First-principles data

Task: estimate the r2SCAN meta-GGA result for a Zn atom (bonded to 4 O; 3.48 Å from the defect) at interstitial H (charge -1; as a hydroxyl; nearest metals Zn at 2.6 Å, Zn at 2.6 Å, In at 2.6 Å, In at 2.6 Å and Ga at 2.7 Å) in amorphous In-Ga-Zn oxide (In:Ga:Zn = 5:1:3) (remark: not checked against measurements; a learned potential made the glass; metals trap two of the electrons, and in HSE06 such forms are almost never as stable as charge +1; includes a lasting rearrangement of the glass; without the cell's charged background, about 0.2 eV higher per unit of positive charge; with the core hole its sign may differ).
Answer: Zn 1s BE shift (initial state only) vs. mean Zn BE of the defect-free film 0.19 eV and initial-state contribution to the Zn 1s binding energy shift, referenced to the same atom with no defect present -0.01 eV

Task: estimate the r2SCAN meta-GGA result for a Zn atom (bonded to 4 O; 3.77 Å from the defect) at interstitial H (charge -1; as H on metal; nearest metals Zn at 1.6 Å, Zn at 1.8 Å, Zn at 3.0 Å, Zn at 3.0 Å and Zn at 3.2 Å) in a-GaZnO (Ga:Zn = 1:5) (remark: not checked against measurements; a learned potential made the glass; usually not the lowest form at this charge; without the cell's charged background, about 0.2 eV higher per unit of positive charge; with the core hole its sign may differ).
Answer: Zn 1s BE shift (initial state only) vs. mean Zn BE of the defect-free film -0.26 eV and initial-state contribution to the Zn 1s binding energy shift, referenced to the same atom with no defect present 0.16 eV

Task: estimate the r2SCAN meta-GGA result for a Zn atom (bonded to 4 O; 2.49 Å from the defect) at interstitial H (charge -1; as a hydroxyl; nearest metals Zn at 2.5 Å, Zn at 2.6 Å, In at 2.8 Å, Ga at 2.9 Å and Zn at 3.1 Å) in a-InGaZnO4 (low density, 5.24 g/cc) (remark: not checked against measurements; a learned potential made the glass; the structure isn't a minimum in HSE06; metals trap two of the electrons, and in HSE06 such forms are almost never as stable as charge +1; without the cell's charged background, about 0.2 eV higher per unit of positive charge; with the core hole its sign may differ).
Answer: Zn 1s BE shift (initial state only) vs. mean Zn BE of the defect-free film 0.14 eV and initial-state contribution to the Zn 1s binding energy shift, referenced to the same atom with no defect present 0.58 eV

Task: estimate the r2SCAN meta-GGA result for a Zn atom (bonded to 4 O; 3.60 Å from the defect) at interstitial H (charge -1; as H on metal; nearest metals Zn at 1.7 Å, In at 1.9 Å, Zn at 2.2 Å, Zn at 3.3 Å and In at 3.5 Å) in In-Ga-Zn oxide (amorphous, 5:1:6 metal atomic ratio) (remark: not checked against measurements; a learned potential made the glass; usually not the lowest form at this charge; without the cell's charged background, about 0.2 eV higher per unit of positive charge; with the core hole its sign may differ).
Answer: Zn 1s BE shift (initial state only) vs. mean Zn BE of the defect-free film 0.06 eV and initial-state contribution to the Zn 1s binding energy shift, referenced to the same atom with no defect present 0.22 eV

Task: estimate the r2SCAN meta-GGA result for a Zn atom (bonded to 3 O and 1 H; to 4 O without the defect; 1.62 Å from the defect) at an O vacancy holding one H (charge +1; as H on metal; the missing O was bonded to 1 In, 1 Ga and 2 Zn; nearest metals Ga at 1.9 Å, Zn at 2.3 Å, In at 2.5 Å, Zn at 2.6 Å and Ga at 3.2 Å) in amorphous In-Ga-Zn oxide (In:Ga:Zn = 3:2:1) (remark: not checked against measurements; a learned potential made the glass; includes a lasting rearrangement of the glass; without the cell's charged background, about 0.2 eV higher per unit of positive charge; with the core hole its sign may differ).
Answer: Zn 1s BE shift (initial state only) vs. mean Zn BE of the defect-free film 1.07 eV and initial-state contribution to the Zn 1s binding energy shift, referenced to the same atom with no defect present 0.70 eV

Task: estimate the r2SCAN meta-GGA result for a Zn atom (neighbours O at 1.92, 2.06 and 2.13 Å; H at 1.56 Å; nearest metal Ga at 2.93 Å; 1.56 Å from the defect) at interstitial H (charge -1; as H on metal; nearest metals Zn at 1.6 Å, In at 2.4 Å, Ga at 2.9 Å, In at 3.0 Å and In at 3.0 Å) in In-Ga-Zn oxide (amorphous, 4:1:1 metal atomic ratio) (remark: not checked against measurements; a learned potential made the glass; usually not the lowest form at this charge; without the cell's charged background, about 0.2 eV higher per unit of positive charge; with the core hole its sign may differ).
Answer: Zn 1s BE shift (initial state only) vs. mean Zn BE of the defect-free film 0.28 eV and initial-state contribution to the Zn 1s binding energy shift, referenced to the same atom with no defect present 0.25 eV

Task: estimate the r2SCAN meta-GGA result for a Zn atom (with a share of the trapped electrons; neighbours O at 1.92 and 1.94 Å; nearest metal In at 2.69 Å; 1.75 Å from the defect) at an O vacancy (charge 0; the missing O was bonded to 1 In and 3 Zn; nearest metals Zn at 1.7 Å, In at 2.4 Å, Zn at 2.4 Å, Zn at 2.7 Å and Zn at 3.0 Å) in amorphous In-Zn oxide (In:Zn = 1:2) (remark: not checked against measurements; a learned potential made the glass; with the core hole its sign may differ).
Answer: Zn 1s BE shift (initial state only) vs. mean Zn BE of the defect-free film 1.06 eV and initial-state contribution to the Zn 1s binding energy shift, referenced to the same atom with no defect present 0.98 eV

Q: What does r2SCAN meta-GGA give for a Zn atom (bonded to 4 O; 2.90 Å from the defect) at an O vacancy with one H 2.9 Å away (charge -1; as H on metal; the missing O was bonded to 4 Zn; the metals nearest to the vacant site are Zn at 1.1 Å, Zn at 1.6 Å, Zn at 2.2 Å, Zn at 3.2 Å and Zn at 3.3 Å) in In-Ga-Zn oxide (amorphous, 1:1:4 metal atomic ratio) (remark: not checked against measurements; a learned potential made the glass; metals trap two of the electrons, and in HSE06 such forms are almost never as stable as charge +1; includes a lasting rearrangement of the glass; without the cell's charged background, about 0.2 eV higher per unit of positive charge; with the core hole its sign may differ)?
A: The Zn 1s BE shift (initial state only) vs. mean Zn BE of the defect-free film is 0.10 eV and the initial-state contribution to the Zn 1s binding energy shift, referenced to the same atom with no defect present is -0.17 eV.

Q: What does r2SCAN meta-GGA give for a Zn atom (bonded to 5 O; to 4 O without the defect; 3.22 Å from the defect) at an O vacancy holding one H (charge -1; as H on metal; the missing O was bonded to 3 In; nearest metals In at 1.8 Å, In at 2.0 Å, In at 3.0 Å, In at 3.5 Å and Zn at 3.5 Å) in a-InZnO (In:Zn = 2:1) (remark: not checked against measurements; a learned potential made the glass; it may ionize in a larger cell; metals trap two of the electrons, and in HSE06 such forms are almost never as stable as charge +1; includes a lasting rearrangement of the glass; without the cell's charged background, about 0.2 eV higher per unit of positive charge; with the core hole its sign may differ)?
A: The Zn 1s BE shift (initial state only) vs. mean Zn BE of the defect-free film is 0.34 eV and the initial-state contribution to the Zn 1s binding energy shift, referenced to the same atom with no defect present is -0.30 eV.

Q: What does r2SCAN meta-GGA give for a Zn atom (bonded to 4 O; 3.19 Å from the defect) at an O vacancy holding two H (charge +2; as one H on metal and a hydroxyl; the missing O was bonded to 1 Ga and 3 Zn; nearest metals Ga at 1.6 Å, Zn at 2.1 Å, Zn at 2.1 Å, Zn at 2.6 Å and In at 3.4 Å) in In-Ga-Zn oxide (amorphous, 1:3:6 metal atomic ratio) (remark: not checked against measurements; a learned potential made the glass; without the cell's charged background, about 0.2 eV higher per unit of positive charge; with the core hole its sign may differ)?
A: The Zn 1s BE shift (initial state only) vs. mean Zn BE of the defect-free film is 0.49 eV and the initial-state contribution to the Zn 1s binding energy shift, referenced to the same atom with no defect present is 0.01 eV.

Task: estimate the r2SCAN meta-GGA result for a Zn atom (bonded to 4 O; 3.02 Å from the defect) at interstitial H (charge -1; as H on metal; nearest metals Ga at 1.7 Å, In at 1.8 Å, Zn at 3.0 Å, In at 3.0 Å and Zn at 3.1 Å) in In-Ga-Zn oxide (amorphous, 2:1:2 metal atomic ratio) (remark: not checked against measurements; a learned potential made the glass; usually not the lowest form at this charge; includes a lasting rearrangement of the glass; without the cell's charged background, about 0.2 eV higher per unit of positive charge; with the core hole its sign may differ).
Answer: Zn 1s BE shift (initial state only) vs. mean Zn BE of the defect-free film -0.14 eV and initial-state contribution to the Zn 1s binding energy shift, referenced to the same atom with no defect present 0.00 eV

Q: What does r2SCAN meta-GGA give for a Zn atom (bonded to 4 O; 3.38 Å from the defect) at interstitial H (charge -1; as H on metal; nearest metals Zn at 1.6 Å, In at 1.9 Å, Zn at 2.2 Å, Zn at 3.1 Å and In at 3.2 Å) in a-InZnO (In:Zn = 1:5) (remark: not checked against measurements; a learned potential made the glass; usually not the lowest form at this charge; includes a lasting rearrangement of the glass; without the cell's charged background, about 0.2 eV higher per unit of positive charge; with the core hole its sign may differ)?
A: The Zn 1s BE shift (initial state only) vs. mean Zn BE of the defect-free film is 0.30 eV and the initial-state contribution to the Zn 1s binding energy shift, referenced to the same atom with no defect present is 0.19 eV.

Q: What does r2SCAN meta-GGA give for a Zn atom (bonded to 4 O; 3.21 Å from the defect) at interstitial H (charge -1; as H on metal; nearest metals Ga at 1.6 Å, Zn at 1.8 Å, Ga at 2.9 Å, Ga at 3.2 Å and Zn at 3.2 Å) in a-GaZnO (Ga:Zn = 2:1) (remark: not checked against measurements; a learned potential made the glass; usually not the lowest form at this charge; without the cell's charged background, about 0.2 eV higher per unit of positive charge; with the core hole its sign may differ)?
A: The Zn 1s BE shift (initial state only) vs. mean Zn BE of the defect-free film is 0.15 eV and the initial-state contribution to the Zn 1s binding energy shift, referenced to the same atom with no defect present is 0.05 eV.

Task: estimate the r2SCAN meta-GGA result for a Zn atom (bonded to 4 O; 2.93 Å from the defect) at an O vacancy holding one H (charge +1; as H on metal; the missing O was bonded to 4 In; nearest metals In at 2.1 Å, In at 2.2 Å, In at 2.4 Å, In at 2.7 Å and Zn at 3.0 Å) in In-Ga-Zn oxide (amorphous, 2:1:3 metal atomic ratio) (remark: not checked against measurements; a learned potential made the glass; without the cell's charged background, about 0.2 eV higher per unit of positive charge; with the core hole its sign may differ).
Answer: Zn 1s BE shift (initial state only) vs. mean Zn BE of the defect-free film -0.18 eV and initial-state contribution to the Zn 1s binding energy shift, referenced to the same atom with no defect present 0.02 eV

Task: estimate the r2SCAN meta-GGA result for a Zn atom (bonded to 5 O; to 4 O without the defect; 2.53 Å from the defect) at interstitial H (charge +1; as a hydroxyl; nearest metals Ga at 2.2 Å, Ga at 2.4 Å, Zn at 2.5 Å, Zn at 2.7 Å and Zn at 2.9 Å) in amorphous Ga-Zn oxide (Ga:Zn = 1:2) (remark: not checked against measurements; a learned potential made the glass; without the cell's charged background, about 0.2 eV higher per unit of positive charge; with the core hole its sign may differ).
Answer: Zn 1s BE shift (initial state only) vs. mean Zn BE of the defect-free film 0.44 eV and initial-state contribution to the Zn 1s binding energy shift, referenced to the same atom with no defect present 0.36 eV

Task: estimate the r2SCAN meta-GGA result for a Zn atom (with a share of the trapped electrons; neighbours O at 2.02, 2.06 and 2.14 Å; nearest metal In at 2.59 Å; 3.03 Å from the defect) at an O vacancy holding one H (charge -1; as H on metal; the missing O was bonded to 1 In, 1 Ga and 1 Zn; nearest metals Ga at 1.8 Å, Zn at 2.1 Å, In at 2.6 Å, Zn at 3.0 Å and Ga at 3.2 Å) in amorphous In-Ga-Zn oxide (In:Ga:Zn = 1:2:1) (remark: not checked against measurements; a learned potential made the glass; it may ionize in a larger cell; metals trap two of the electrons, and in HSE06 such forms are almost never as stable as charge +1; without the cell's charged background, about 0.2 eV higher per unit of positive charge; with the core hole its sign may differ).
Answer: Zn 1s BE shift (initial state only) vs. mean Zn BE of the defect-free film 0.45 eV and initial-state contribution to the Zn 1s binding energy shift, referenced to the same atom with no defect present -0.27 eV

Task: estimate the r2SCAN meta-GGA result for a Zn atom (bonded to 4 O; 2.76 Å from the defect) at an O vacancy holding one H (charge -1; as H on metal; the missing O was bonded to 2 Ga and 2 Zn; nearest metals Ga at 1.7 Å, Zn at 2.1 Å, Ga at 2.3 Å, Zn at 2.4 Å and Zn at 2.8 Å) in amorphous Ga-Zn oxide (Ga:Zn = 1:1) (remark: not checked against measurements; a learned potential made the glass; it may ionize in a larger cell; metals trap two of the electrons; without the cell's charged background, about 0.2 eV higher per unit of positive charge; with the core hole its sign may differ).
Answer: Zn 1s BE shift (initial state only) vs. mean Zn BE of the defect-free film 0.02 eV and initial-state contribution to the Zn 1s binding energy shift, referenced to the same atom with no defect present 0.05 eV

Task: estimate the r2SCAN meta-GGA result for a Zn atom (bonded to 4 O; 3.65 Å from the defect) at an O vacancy (charge 0; the missing O was bonded to 4 In; nearest metals In at 1.4 Å, In at 2.0 Å, In at 2.4 Å, In at 2.5 Å and Zn at 3.3 Å) in a-InZnO (In:Zn = 1:1) (remark: not checked against measurements; a learned potential made the glass; with the core hole its sign may differ).
Answer: Zn 1s BE shift (initial state only) vs. mean Zn BE of the defect-free film 0.42 eV and initial-state contribution to the Zn 1s binding energy shift, referenced to the same atom with no defect present 0.08 eV

Q: What does r2SCAN meta-GGA give for a Zn atom (bonded to 4 O; 3.55 Å from the defect) at an O vacancy holding two H (charge 0; as two H on metals; the missing O was bonded to 4 In; nearest metals In at 2.1 Å, In at 2.2 Å, In at 2.5 Å, In at 2.5 Å and Ga at 3.6 Å) in amorphous In-Ga-Zn oxide (In:Ga:Zn = 3:1:2) (remark: not checked against measurements; a learned potential made the glass; with the core hole its sign may differ)?
A: The Zn 1s BE shift (initial state only) vs. mean Zn BE of the defect-free film is -0.31 eV and the initial-state contribution to the Zn 1s binding energy shift, referenced to the same atom with no defect present is 0.06 eV.

Q: What does r2SCAN meta-GGA give for a Zn atom (bonded to 5 O; 3.17 Å from the defect) at an O vacancy (charge 0; the missing O was bonded to 1 In and 2 Ga; nearest metals Ga at 1.6 Å, Ga at 1.8 Å, In at 2.5 Å, Ga at 3.0 Å and Zn at 3.2 Å) in In-Ga-Zn oxide (amorphous, 1:3:2 metal atomic ratio) (remark: not checked against measurements; a learned potential made the glass; with the core hole its sign may differ)?
A: The Zn 1s BE shift (initial state only) vs. mean Zn BE of the defect-free film is -0.11 eV and the initial-state contribution to the Zn 1s binding energy shift, referenced to the same atom with no defect present is 0.12 eV.

Task: estimate the r2SCAN meta-GGA result for a Zn atom (bonded to 4 O; 3.31 Å from the defect) at an O vacancy with one H 3.4 Å away (charge -1; as H on metal; the missing O was bonded to 3 In and 1 Zn; the metals nearest to the vacant site are In at 1.7 Å, Zn at 2.0 Å, Zn at 2.2 Å, Zn at 2.7 Å and Zn at 3.0 Å) in a-InZnO (In:Zn = 1:3) (remark: not checked against measurements; a learned potential made the glass; it may ionize in a larger cell; metals trap two of the electrons, and in HSE06 such forms are almost never as stable as charge +1; without the cell's charged background, about 0.2 eV higher per unit of positive charge; with the core hole its sign may differ).
Answer: Zn 1s BE shift (initial state only) vs. mean Zn BE of the defect-free film -0.12 eV and initial-state contribution to the Zn 1s binding energy shift, referenced to the same atom with no defect present -0.09 eV